Calculated properties

short-circuited IrO2(100)/Hf0.5Zr0.5O2(001)/IrO2(100) capacitor with a polar Pca2_1 film and O-terminated electrodes, 8 cation planes thick, ordered alloy, rutile IrO2 strained to fit the film, abrupt single-domain model, polarization counted from cubic fluorite, with 1/2 O added and 1/2 H added for each outermost cation at its top interface by LDA on r2SCAN+rVV10 geometries (remark: not checked against measurements; sensitive to spin) -> change in mean electron barrier of both interfaces on polarization reversal (P_up − P_down) 0.88 eV